DFT results

compound	symmetry	system	theory	remark	ω_max(Γ) [1/cm]
ordered In0.5Ga0.5As0.5Sb0.5	P3m1	strained +3% in shear between [0001] and [1-100]	PBEsol	without LO-TO splitting	237
ErTaO4	I-4m2	-	MACE-MPA-0 (machine-learned potential)	without LO-TO splitting	683